{"formula": "CoCuN₃₂Ni₁₄Th₁₆", "sg": "No. 87", "xc": "r²SCAN", "mass per unit volume [g/cc]": 10.33, "decomposition energy ΔE_d (compound minus competing phases) [meV/atom]": 38, "atomisation energy per atom [eV per atom]": 6.09, "total density of states (TDOS) at E_F [per eV per atom]": 0.16}
{"formula": "magnesium fluoride (MgF₂)", "sg": "No. 60", "xc": "r²SCAN", "mass per unit volume [g/cc]": 3.22, "decomposition energy ΔE_d (compound minus competing phases) [meV/atom]": 7, "atomisation energy per atom [eV per atom]": 4.98, "experiment": "MgF2 (P42/mnm): cohesive energy 352 kcal/mol, or 5.088 eV per atom; MgF2 (sellaite, P42/mnm): density 3.177 g/cm³ (X-ray)"}
{"formula": "La₂Mg₂O₁₂SbSr₂Ta", "sg": "No. 4", "xc": "HSE", "mass per unit volume [g/cc]": 6.53, "decomposition energy ΔE_d (compound minus competing phases) [meV/atom]": 0}
{"formula": "B₄Cr₄Si", "sg": "No. 71", "xc": "GGA-PBEsol", "mass per unit volume [g/cc]": 6.10, "decomposition energy ΔE_d (compound minus competing phases) [meV/atom]": 17, "total density of states (TDOS) at E_F [per eV per atom]": 0.45}
{"formula": "AgLiO₈Re₂", "sg": "No. 82", "xc": "r²SCAN", "mass per unit volume [g/cc]": 6.41, "decomposition energy ΔE_d (compound minus competing phases) [meV/atom]": 41, "atomisation energy per atom [eV per atom]": 5.19}
{"formula": "Co₃Cu₂Pt", "sg": "No. 164", "xc": "r²SCAN", "mass per unit volume [g/cc]": 11.58, "decomposition energy ΔE_d (compound minus competing phases) [meV/atom]": 72, "atomisation energy per atom [eV per atom]": 4.63, "total density of states (TDOS) at E_F [per eV per atom]": 0.48}
{"formula": "UO2(SO4)", "sg": "P21/c", "xc": "r2SCAN+rVV10", "mass per unit volume [g/cc]": 5.16, "decomposition energy ΔE_d (compound minus competing phases) [meV/atom]": 27, "atomisation energy per atom [eV per atom]": 5.63, "experiment": "UO2(SO4) (phase not stated): density 5.24 g/cm³"}
{"formula": "AgCa₂GaTe₄", "sg": "No. 121", "xc": "r2SCAN+rVV10", "mass per unit volume [g/cc]": 4.35, "decomposition energy ΔE_d (compound minus competing phases) [meV/atom]": 229, "atomisation energy per atom [eV per atom]": 3.47}
{"formula": "Co3Cu5In16", "sg": "P4/mmm", "xc": "r²SCAN", "mass per unit volume [g/cc]": 7.95, "decomposition energy ΔE_d (compound minus competing phases) [meV/atom]": 43, "atomisation energy per atom [eV per atom]": 3.01, "total density of states (TDOS) at E_F [per eV per atom]": 0.44}
{"formula": "ScZr3O4", "sg": "Pm-3m", "xc": "r²SCAN", "mass per unit volume [g/cc]": 6.77, "atomisation energy per atom [eV per atom]": 6.64, "total density of states (TDOS) at E_F [per eV per atom]": 0.423}
{"formula": "Pb₇SnTe₈", "sg": "No. 225", "xc": "r2SCAN+rVV10", "mass per unit volume [g/cc]": 7.93, "decomposition energy ΔE_d (compound minus competing phases) [meV/atom]": 2, "atomisation energy per atom [eV per atom]": 3.29}
{"formula": "CaWO4", "sg": "I41/a", "xc": "r²SCAN", "mass per unit volume [g/cc]": 6.14, "decomposition energy ΔE_d (compound minus competing phases) [meV/atom]": -130, "atomisation energy per atom [eV per atom]": 6.43, "experiment": "density 6.06 g/cm³ (scheelite, 298 K)"}
{"formula": "Ca₂N₆Na₂Th₃", "sg": "No. 166", "xc": "r2SCAN+rVV10", "mass per unit volume [g/cc]": 7.09, "decomposition energy ΔE_d (compound minus competing phases) [meV/atom]": 38, "atomisation energy per atom [eV per atom]": 5.55}
{"formula": "gamma′-vanadium pentoxide", "sg": "No. 62", "xc": "r2SCAN+rVV10", "mass per unit volume [g/cc]": 3.29, "decomposition energy ΔE_d (compound minus competing phases) [meV/atom]": 28, "atomisation energy per atom [eV per atom]": 5.92, "experiment": "V2O5 (Pmmn): density 3.357 g/cm³, cohesive energy 5.68 eV per atom (atomization enthalpy at 298 K, from measured heats, thermochemical cycle)"}
{"formula": "NaTaN2", "sg": "P2/c", "xc": "r²SCAN", "mass per unit volume [g/cc]": 8.06, "atomisation energy per atom [eV per atom]": 5.77}
{"formula": "bixbyite-type alumina", "xc": "r²SCAN", "mass per unit volume [g/cc]": 3.86, "decomposition energy ΔE_d (compound minus competing phases) [meV/atom]": 40, "atomisation energy per atom [eV per atom]": 6.41, "experiment": "Al2O3 (phase not stated): density 3.99 g/cm³ (298 K), cohesive energy 3076 kJ/mol (298 K, enthalpy of atomisation at 298.15 K)"}
{"formula": "CoFePt₇", "sg": "No. 149", "xc": "r²SCAN", "mass per unit volume [g/cc]": 18.60, "decomposition energy ΔE_d (compound minus competing phases) [meV/atom]": 33, "atomisation energy per atom [eV per atom]": 5.63, "total density of states (TDOS) at E_F [per eV per atom]": 0.85}
{"formula": "Te₃TiV₂", "sg": "No. 182", "xc": "r2SCAN+D4", "mass per unit volume [g/cc]": 6.39, "decomposition energy ΔE_d (compound minus competing phases) [meV/atom]": 38, "total density of states (TDOS) at E_F [per eV per atom]": 0.07}
{"formula": "C₄Nb₅Zn", "sg": "No. 160", "case": "spin-restricted", "xc": "r²SCAN", "mass per unit volume [g/cc]": 7.62, "atomisation energy per atom [eV per atom]": 6.98, "total density of states (TDOS) at E_F [per eV per atom]": 0.436}
{"formula": "CoSbTe₂", "sg": "No. 71", "xc": "r2SCAN+rVV10", "mass per unit volume [g/cc]": 7.23, "decomposition energy ΔE_d (compound minus competing phases) [meV/atom]": 142, "atomisation energy per atom [eV per atom]": 3.21, "total density of states (TDOS) at E_F [per eV per atom]": 0.29}
{"formula": "MgZn₄Zr", "sg": "No. 216", "xc": "r²SCAN", "mass per unit volume [g/cc]": 6.41, "atomisation energy per atom [eV per atom]": 2.37, "total density of states (TDOS) at E_F [per eV per atom]": 0.463}
{"formula": "BiFeS₃", "sg": "No. 54", "xc": "r2SCAN+rVV10", "mass per unit volume [g/cc]": 5.03, "decomposition energy ΔE_d (compound minus competing phases) [meV/atom]": 125, "atomisation energy per atom [eV per atom]": 3.72}
{"formula": "ordered HfSb₀.₅As₀.₅", "sg": "No. 38", "xc": "r²SCAN", "mass per unit volume [g/cc]": 10.85, "decomposition energy ΔE_d (compound minus competing phases) [meV/atom]": 111, "atomisation energy per atom [eV per atom]": 5.34, "total density of states (TDOS) at E_F [per eV per atom]": 0.48}
{"formula": "Bi₂RaTe₄", "sg": "No. 166", "xc": "r2SCAN+rVV10", "mass per unit volume [g/cc]": 7.21, "decomposition energy ΔE_d (compound minus competing phases) [meV/atom]": 76, "atomisation energy per atom [eV per atom]": 3.08}
{"formula": "Li₆O₇Pb₂", "sg": "No. 2", "xc": "r²SCAN", "mass per unit volume [g/cc]": 5.53, "decomposition energy ΔE_d (compound minus competing phases) [meV/atom]": 16, "atomisation energy per atom [eV per atom]": 3.99}
{"formula": "CGa₂Ni₅", "sg": "No. 35", "xc": "r²SCAN", "mass per unit volume [g/cc]": 8.51, "decomposition energy ΔE_d (compound minus competing phases) [meV/atom]": 106, "atomisation energy per atom [eV per atom]": 4.73, "total density of states (TDOS) at E_F [per eV per atom]": 0.55}
{"formula": "tricalcium silicate (Ca₃SiO₅)", "sg": "No. 186", "xc": "r²SCAN", "mass per unit volume [g/cc]": 3.10, "decomposition energy ΔE_d (compound minus competing phases) [meV/atom]": 28, "atomisation energy per atom [eV per atom]": 6.07, "experiment": "Ca3SiO5 (phase not stated): density 3.13 g/cm³"}
{"formula": "CoMnSi₂", "sg": "No. 4", "xc": "r²SCAN", "mass per unit volume [g/cc]": 6.35, "decomposition energy ΔE_d (compound minus competing phases) [meV/atom]": 51, "atomisation energy per atom [eV per atom]": 4.69, "total density of states (TDOS) at E_F [per eV per atom]": 0.30}
{"formula": "cinnabar mercury telluride", "xc": "r2SCAN+rVV10", "mass per unit volume [g/cc]": 8.84, "decomposition energy ΔE_d (compound minus competing phases) [meV/atom]": 9, "atomisation energy per atom [eV per atom]": 1.78, "experiment": "HgTe (F-43m): cohesive energy 295 kJ/mol, or 1.53 eV per atom (heats of formation); HgTe (zincblende, F-43m): density 8.21 g/cm³"}
{"formula": "BiGeTe₃", "sg": "No. 148", "xc": "r2SCAN+rVV10", "mass per unit volume [g/cc]": 6.51, "decomposition energy ΔE_d (compound minus competing phases) [meV/atom]": -30, "atomisation energy per atom [eV per atom]": 3.02}
{"formula": "Co₃Ta₂Te₆Ti", "sg": "No. 157", "xc": "r2SCAN+rVV10", "mass per unit volume [g/cc]": 7.89, "atomisation energy per atom [eV per atom]": 4.75}
{"formula": "IOs₂Pr₂", "sg": "No. 194", "xc": "r2SCAN+rVV10", "mass per unit volume [g/cc]": 9.40, "decomposition energy ΔE_d (compound minus competing phases) [meV/atom]": -72, "total density of states (TDOS) at E_F [per eV per atom]": 0.65}